First-principles data

According to transition-state theory on r²SCAN+rVV10, the reaction [C2H5O]* + MoOCl4 → Cl* + [C2H5O]MoOCl3 at a full inhibitor layer of ethanol (bound by EtOH + OH* → C2H5O* + H2O; 3.4 per nm²) on amorphous SiO2 with 4.1 OH/nm² (10 Pa gas pressure, 1.45 nm² cell) (remark: not checked against measurements; an unconfirmed saddle; one patch of a glass that a learned potential made; the slab has a lower form; with estimated vibrations) has an activation energy of the reaction from the adsorbed state, from the local Arrhenius slope at 400 °C of 1.01 eV, a log10(ν / s⁻¹) of the reaction out of the adsorbed state at 400 °C of 11.7, a log10 of the rate constant from the adsorbed state in s⁻¹ at 400 °C of 4.1, a log10(k_−1/s⁻¹) for the reverse step at 400 °C of 5.7 and a log10 γ (γ = reaction probability per collision) at 400 °C of -8.7.
According to PBEsol ΔSCF on r²SCAN+rVV10 geometries, a surface Ru atom (bonded to 2 H and 9 Ru; level with the adsorbate-free surface's top heavy atom; one of 3 alike) beside reacted (3-aminopropyl)triethoxysilane (turned into C9H24NO3Si (with H from the slab, with no bond to the surface)) on H-covered Ru(0001) (θ = 1 ML, fcc sites) (adsorbed at a surface density of 0.63 × 10¹⁴ per cm²) (remark: its lab check passed, but had no case like this; other products may be lower) has a Ru 3d5/2 binding energy (referenced to the Fermi level, calibrated to one measured line) of 279.71 eV and a ruthenium 3d5/2 core-electron binding energy shift (ΔCEBE) from the same level in the substrate of -0.28 eV.
According to ωB97M(2)//PBE0-D3(BJ), the gas-phase reaction Zr(NEtMe)(OMe)3 → Zr(NHMe)(OMe)3 + C2H4 (remark: not checked against measurements) has a reaction enthalpy ΔH_r at T = 298 K of 88.1 kJ/mol.
At the r²SCAN+rVV10 level, a metal–ferroelectric–metal stack (P4mm PbTiO3 (001) film, VN (001) electrodes, short-circuited) (17 cation planes thick, ending in TiO2, rock-salt VN strained to fit the film, abrupt single-domain model) (remark: this method missed its lab check; the electrode is strained by up to 5.3%; sensitive to the k-mesh; carriers spilled into the film in r2SCAN+rVV10, so barriers and fields reflect a pinned band edge, not the interface; includes any change in the interface's bonding) shows a change in electron barrier height on polarisation reversal (pointing away from the electrode minus towards it) of 0.59 eV, a change in electron barrier height on polarisation reversal (away from the electrode minus towards it, rescaled to a thick film) of 0.69 eV and a λ_eff of the electrode/film interface of 0.033 Å.